DFT results

Calculations on DyMoO4F (#14) (T = 600 K) with r2SCAN yield a cubic force at classical thermal amplitudes (% of harmonic) of 20, a percent 4-phonon contribution to τ⁻¹ of heat-carrying phonons of 29 and a percentage of lattice thermal conductivity from wave-like tunnelling of 34.
Calculations on AgAlCr4S8 (#216) (T = 600 K) with r2SCAN yield a lattice contribution to the thermal conductivity of 3.7 W/m·K, a lattice contribution to thermal conductivity in the isotopically pure limit of 3.7 W/m·K, a κL at 100 nm grain size of 2.2 W/m·K, a thermal diffusivity α (lattice only) of 1.7 mm²/s, a heat capacity at constant volume (Cv) of 2.18 MJ/(m³ K) and a heat-capacity-weighted anharmonic linewidth (% of frequency) of 1.6.
With r²SCAN + SOC, we obtain for Ag2ZrTe3 (C2/m) (remark: The undoped crystal's own electrons and holes change the coefficient by 10 μV/K or more up to 10¹⁹ per cm³ at 600 K and up to 10²⁰ at 900 K, and the second set's often at heavier doping and lower temperature too. Those values hang on the gap, and on giving electrons and holes the same relaxation time. r2SCAN usually makes a gap too narrow. HSE06 gives these bands a gap of 0.77 eV) a Seebeck coefficient along the most conductive principal axis at 300 K without doping of -202 μV K⁻¹, a Seebeck coefficient along the most conductive principal axis at 600 K without doping of -142 μV K⁻¹, a Seebeck coefficient along the most conductive principal axis at 900 K without doping of -57 μV K⁻¹, a zero-doping Seebeck coefficient at 300 K in the second most conductive principal direction of 631 μV K⁻¹, a zero-doping Seebeck coefficient at 600 K in the second most conductive principal direction of 308 μV K⁻¹ and a zero-doping Seebeck coefficient at 900 K in the second most conductive principal direction of 189 μV K⁻¹.
Calculations on Ag3AsS4 (silver thioarsenate) (#218) with r2SCAN (remark: has imaginary modes) yield a wavenumber of the highest-lying longitudinal polar phonon of 401 cm-1.
Calculations on Ce3ZnAlS7 (#173) (T = 300 K) with r2SCAN yield a cubic force at classical thermal amplitudes (% of harmonic) of 18, a percent 4-phonon contribution to τ⁻¹ of heat-carrying phonons of 7 and a percentage of lattice thermal conductivity from wave-like tunnelling of 12.
Calculations on n-type carriers in BaSrPdO3 (#12) with r²SCAN + SOC (remark: The undoped crystal's own electrons and holes change the coefficient by 10 μV/K or more up to 10¹⁹ per cm³ at 600 K and up to 10¹⁹ at 900 K, and the second set's often at heavier doping and lower temperature too. Those values hang on the gap, and on giving electrons and holes the same relaxation time. r2SCAN usually makes a gap too narrow. HSE06 gives these bands a gap of 2.01 eV) yield a (S²σ/τ)_max at T = 300 K of 26 ×10¹⁰ W/(m K² s), a (S²σ/τ)_max at T = 600 K of 50 ×10¹⁰ W/(m K² s) and a (S²σ/τ)_max at T = 900 K of 71 ×10¹⁰ W/(m K² s).
With r²SCAN+rVV10, we obtain for CsAgBr2 (#63) a formation enthalpy of -1.3 eV/atom.
With r2SCAN, we obtain for RbTlMgF4 (I4mm) a root-mean-square displacement of Rb along one axis at 0 K of 0.049 Å, a root-mean-square displacement of Tl along one axis at 0 K of 0.042 Å, a root-mean-square displacement of Mg along one axis at 0 K of 0.051 Å and a root-mean-square displacement of F along one axis at 0 K of 0.068 Å.
With r²SCAN+rVV10, we obtain for SbBO3 (P21/c) a F_vib(50 K) of 92 meV atom⁻¹, a F_vib(100 K) of 90 meV atom⁻¹, a F_vib(200 K) of 80 meV atom⁻¹, a F_vib(298 K) of 64 meV atom⁻¹, a F_vib(600 K) of -17 meV atom⁻¹ and a F_vib(1000 K) of -176 meV atom⁻¹.
With HSE06 + SOC, we obtain for holes in Ba3YInS6 (R-3c) a S at carrier concentration 1e+18 cm⁻³ and T = 300 K of 672 μV K⁻¹, a S at carrier concentration 1e+19 cm⁻³ and T = 300 K of 474 μV K⁻¹, a S at carrier concentration 1e+20 cm⁻³ and T = 300 K of 279 μV K⁻¹ and a S at carrier concentration 1e+21 cm⁻³ and T = 300 K of 102 μV K⁻¹.
With r2SCAN, we obtain for HfOS (hafnium oxysulfide) (#198) a F_vib(50 K) of 55 meV atom⁻¹, a F_vib(100 K) of 53 meV atom⁻¹, a F_vib(200 K) of 41 meV atom⁻¹, a F_vib(298 K) of 22 meV atom⁻¹, a F_vib(600 K) of -77 meV atom⁻¹ and a F_vib(1000 K) of -265 meV atom⁻¹.
Calculations on LiSbO3 (lithium antimonate) (#52) with r2SCAN yield a root-mean-square displacement of Li along one axis at 0 K of 0.091 Å, a root-mean-square displacement of Sb along one axis at 0 K of 0.029 Å and a root-mean-square displacement of O along one axis at 0 K of 0.054 Å.